Calculated properties

At the rev-vdW-DF2 level, solid Rh(C8H12)(C9H7) (C8H12 has SMILES CC1=C(C)C(C)=C1C, C9H7 has SMILES c1cc[c-]2cccc2c1) (molecular crystal, space group P21, 2 formula units per primitive cell, hypothetical packing copied from the Co analogue) shows a mean Rh-C bond length of 2.189 Å, a shortest intermolecular C-H contact of 2.63 Å, a shortest intermolecular H-H contact of 2.32 Å and a shortest intermolecular C-C contact of 3.56 Å.

According to rev-vdW-DF2, solid Rh(nbd)(C5H5) (molecular crystal, space group C2/c, 8 formula units per primitive cell, hypothetical packing copied from the Co analogue, an ordered model of a disordered crystal) has a mean Rh-C bond length of 2.199 Å, a shortest intermolecular C-H contact of 2.64 Å, a shortest intermolecular H-H contact of 2.15 Å, a shortest intermolecular C-C contact of 3.52 Å and a shortest intermolecular Rh-C contact of 4.03 Å.